Simulation summary

- zirconium(IV) telluride (ZrTe2) (Pa-3): PET-MAD-S 1.6 (machine-learned potential) (remark: doubtful: it includes the strain energy of another functional's geometry) energy relative to the Cmce structure 241.3 meV/atom
- cobalt disilicide (CoSi2) (P6/mmm): WC (remark: doubtful: it includes the strain energy of another functional's geometry) energy relative to the Cmce structure 796.8 meV/atom
- low quartz (silicon(IV) oxide): DFT-PBE (remark: doubtful: it includes the strain energy of another functional's geometry) energy relative to the Cmce structure -3.58 meV/atom
- PbO (P63mc): MS2 (remark: doubtful: it includes the strain energy of another functional's geometry) energy relative to the Cmce structure 172.0 meV/atom